Computed values

When the B_Ga-V_As complex in gallium arsenide (μ_tot(q = 0) = 1 μB, μ_tot(q = -1) = 0 μB, q = 0 in a metastable atomic configuration) is calculated with HSE06 (remark: the same atoms are lower as another defect; a lower electronic state was found; the pair isn't bound at some charges; one vibration describes it poorly; such barriers missed their lab check, and real ones can be far lower), the electron capture barrier E_b (classical, CCD, initial charge state q = 0) is 0.01 eV, the electron capture barrier from Marcus theory (initial charge state 0) is 0.00 eV, the classical barrier for hole capture at charge state -1 (configuration-coordinate diagram) is 1.16 eV and the nonradiative hole capture barrier in the Marcus approximation, charge state -1 before capture is 0.14 eV.